DFT results

crystal; symmetry; case; measured; theory; remark; magnetic moment [μB/atom]
rhombohedral Zr₂VIn₃; R3̄m, no. 166; in the unit cell of Zr₂VAl₃; -; AM05; -; 0.11
cubic VMn₂Al; Fm3̄m, no. 225; -; saturation moment per atom = 0.455 μB (L2_1); r2SCAN+rVV10; doubtful; 1.03
RbMnSe2; I-4m2; -; -; LDA; -; 1.00
L10 MnPd; P4/mmm; -; -; LDA; -; 0.00